Computed values

monoclinic ZrO2 (P21/c), In on Zr's site, net spin 2 μB at charge +1 and 1 μB at charge 0; HISS (remark: the same atoms are lower as another defect; such values missed their lab check); Eem^vert (e⁻ capture, initial q = +1) 3.80 eV